First-principles data

Within OFR2, rocksalt manganese mononitride (Fm3̄m, no. 225) is found to have a magnetic moment of 0.00 Bohr magnetons per atom. NiAs₂O₆ (P3̄1m, no. 162) was studied in HSE06, where its average volume per atom equals 9.7 Å^3/atom. Cu₂CdTiO₄ (I4̄2m, no. 121) was studied in r²SCAN, where its ΔE_f equals -1.56 eV per atom. Within r²SCAN, Ta₁₀NbPd (P4/mmm, no. 123) is found to have a bulk resistivity at room temperature of 25.4 μΩ·cm. Within r²SCAN, the Cu₃Sn (303̄1) surface (P6₃/mmc, no. 194) is found to have a surface energy γ of 1.08 J/m2. Cu₃ZnScTe₄ (P4̄3m, no. 215) was studied in r2SCAN+rVV10, where its magnetic moment equals 0.00 Bohr magnetons per atom. Within r²SCAN, calciotantite (CaTa₄O₁₁) is found to have a bulk elastic modulus of 189 GPa. Within RPBE against the same mixture relaxed again, Ti₂BO (Cmcm, no. 63) (compare: mixture) is found to have a RPBE reaction energy for formation from the competing phases of 36 meV per atom.